First-principles data

Ti4Cd2N (Fd-3m) was studied in r2SCAN+rVV10, where its density equals 6.64 g/cm³, its energy above competing phases equals 250 meV/atom, its cohesive energy equals 4.32 eV/atom and its states at Fermi level equals 0.60 per eV per atom.